compound	space group	theory	result
indium antimonide	#123	DFT-PBEsol	electronic density of states near the Fermi level (within about 0.2 eV) 0.523 states/eV per atom; average Fermi velocity 9.350 10⁵ m/s
Hf3SiO8	#12	DFT-PBE	hole conductivity effective mass (directional harmonic mean) 2.410 m_0